InGaZnO4 in a low-density amorphous state at 4.75 g/cm³, O atom (bonded to 2 In, 1 Ga and 1 Zn; 2.41 Å from the defect) at an O vacancy (charge 0; the missing O was bonded to 2 In, 1 Ga and 1 Zn; nearest metals Ga at 2.0 Å, Zn at 2.5 Å, In at 2.6 Å, In at 2.9 Å and Zn at 3.3 Å) | LAK on r2SCAN geometries (remark: such values missed their lab check; a learned potential made the glass) | ¹⁷O quadrupole coupling C_Q (eQV_zz/h): -3.06 MHz